Simulation summary

Q: What does HSE06 ΔSCF on r2SCAN+rVV10 geometries give for an O atom (in C7H11HfO2; bonded to H and Hf; accepting an H bond from O, donating an H bond to O) of the adsorbed product of the step O-Hf(MeCp)2(OMe)* + H2O → O-Hf(MeCp)(OH)(OMe)* + MeCpH (earlier: Hf(MeCp)2Me(OMe) binds at O-H and loses Me as CH4) on SiO2(101) (α-cristobalite, single SiOH: 4.9 nm⁻²) (θ = 0.61 nm⁻²) (remark: its lab check passed, but had no case like this; the product may have lower forms)?
A: The O 1s BE (vs. E_vac of the adsorbate-free surface, one-point calibration to experiment) is 537.25 eV and the binding energy offset of the oxygen 1s photoemission peak from the substrate's own peak is -0.70 eV.